Simulation summary

Crystal & Case & Method & Remark & ¹⁷O QCC (C_Q) [MHz] & Electric field gradient asymmetry parameter \\
\hline
amorphous InGaZnO4 of low density (5.24 g/cm³) & O atom (bonded to 2 In, 1 Ga and 1 Zn; to 1 In, 1 Ga and 1 Zn without the defect; 3.79 Å from the defect) at an O vacancy (charge +2; the missing O was bonded to 1 In, 1 Ga and 1 Zn; nearest metals Zn at 2.2 Å, Ga at 3.0 Å, Zn at 3.4 Å, In at 3.4 Å and Zn at 3.4 Å) & r2SCAN & such values missed their lab check; a learned potential made the glass; the structure isn't a minimum in HSE06; includes a lasting rearrangement of the glass & 3.16 & 0.87 \\